DFT results

* Fe on Mo's site beside an adatom of H in free-standing monolayer 2H-MoS2: HSE06 hybrid DFT (remark: such sites, shapes and spins missed their lab check) Bader net charge on iron in charge state -2 0.99 e, d_min(H–S) in charge state -2 1.35 Å, Δz of H above the outermost atomic plane (q = -2) 1.07 Å, Bader net charge on hydrogen in charge state -2 -0.03 e
* β-molybdenum disilicide (P6_222), Fe_i: r2SCAN meta-GGA (remark: may be far off, from a poor partition) net atomic charge of Fe from Bader analysis, defect charge state -1 -2.25 e, net atomic charge of Fe from Bader analysis, defect charge state -2 -2.35 e
* cubic gallium antimonide, Fe_Ga: r2SCAN+rVV10 net atomic charge of Fe from Bader analysis, defect charge state -1 0.47 e
* ZB indium phosphide, Fe_i: r2SCAN+rVV10 net atomic charge of Fe from Bader analysis, defect charge state +2 0.78 e, net atomic charge of Fe from Bader analysis, defect charge state +1 0.58 e
* corundum-type gallium(III) oxide, Fe_i: r2SCAN meta-GGA net atomic charge of Fe from Bader analysis, defect charge state +4 1.73 e, net atomic charge of Fe from Bader analysis, defect charge state +3 1.50 e, net atomic charge of Fe from Bader analysis, defect charge state +1 0.91 e
* normal spinel magnesium aluminate, Fe_Al: r2SCAN meta-GGA net atomic charge of Fe from Bader analysis, defect charge state +2 2.00 e, net atomic charge of Fe from Bader analysis, defect charge state +1 1.83 e, net atomic charge of Fe from Bader analysis, defect charge state 0 1.87 e, net atomic charge of Fe from Bader analysis, defect charge state -1 1.39 e
* monoclinic zirconium dioxide, Fe_i: r2SCAN meta-GGA net atomic charge of Fe from Bader analysis, defect charge state +4 1.77 e, net atomic charge of Fe from Bader analysis, defect charge state +3 1.51 e, net atomic charge of Fe from Bader analysis, defect charge state 0 0.68 e, net atomic charge of Fe from Bader analysis, defect charge state -1 0.35 e, net atomic charge of Fe from Bader analysis, defect charge state -2 0.05 e
* Al7N8Sc (Cm), Fe_i, alloy with ordered site occupancies: r2SCAN meta-GGA net atomic charge of Fe from Bader analysis, defect charge state +3 1.02 e, net atomic charge of Fe from Bader analysis, defect charge state +2 0.71 e, net atomic charge of Fe from Bader analysis, defect charge state +1 0.47 e, net atomic charge of Fe from Bader analysis, defect charge state 0 -0.19 e, net atomic charge of Fe from Bader analysis, defect charge state -1 -0.65 e
* 3C-silicon carbide, Fe_Si: r2SCAN meta-GGA (remark: this charge state isn't settled) net atomic charge of Fe from Bader analysis, defect charge state +1 1.05 e, net atomic charge of Fe from Bader analysis, defect charge state 0 0.99 e
* cubic zinc selenide, Fe_i: r2SCAN meta-GGA net atomic charge of Fe from Bader analysis, defect charge state +2 0.91 e, net atomic charge of Fe from Bader analysis, defect charge state +1 0.64 e, net atomic charge of Fe from Bader analysis, defect charge state 0 0.34 e
* beta-silicon nitride, Fe_Si: r2SCAN meta-GGA (remark: this charge state isn't settled) net atomic charge of Fe from Bader analysis, defect charge state +1 1.52 e
* AsGeSe (Pnna), Fe_i: r2SCAN+rVV10 (remark: this charge state isn't settled) net atomic charge of Fe from Bader analysis, defect charge state +2 0.98 e, net atomic charge of Fe from Bader analysis, defect charge state +1 0.73 e, net atomic charge of Fe from Bader analysis, defect charge state 0 0.42 e, net atomic charge of Fe from Bader analysis, defect charge state -1 0.30 e, net atomic charge of Fe from Bader analysis, defect charge state -3 0.44 e
* Al7GaN8 (Cm), Fe_i, alloy with ordered site occupancies: r2SCAN meta-GGA net atomic charge of Fe from Bader analysis, defect charge state +3 1.00 e, net atomic charge of Fe from Bader analysis, defect charge state +2 0.69 e, net atomic charge of Fe from Bader analysis, defect charge state +1 0.37 e, net atomic charge of Fe from Bader analysis, defect charge state 0 -0.04 e, net atomic charge of Fe from Bader analysis, defect charge state -1 -0.44 e
* (10-14) surface of FeCl2, top Fe atom (originally bonded to 5 Cl), periodic surface cell, 1.50 nm² in area: r2SCAN+rVV10 atoms-in-molecules (AIM) Bader charge of Fe 1.30 e, shortest bond distance from the Fe atom to the surface 2.31 Å
* diamond-cubic Ge (Fd-3m), Fe on Ge's site: r2SCAN meta-GGA net atomic charge of Fe from Bader analysis, defect charge state 0 0.43 e, net atomic charge of Fe from Bader analysis, defect charge state -1 0.33 e, net atomic charge of Fe from Bader analysis, defect charge state -2 0.16 e
* GeSi3 (P-4m2), Fe_Ge, alloy with ordered site occupancies: r2SCAN meta-GGA (remark: may be far off, from a poor partition) net atomic charge of Fe from Bader analysis, defect charge state 0 -0.37 e, net atomic charge of Fe from Bader analysis, defect charge state -1 -0.22 e
* AlAs4In3 (P-43m), Fe_Al, alloy with ordered site occupancies: r2SCAN+rVV10 net atomic charge of Fe from Bader analysis, defect charge state 0 0.86 e, net atomic charge of Fe from Bader analysis, defect charge state -1 0.75 e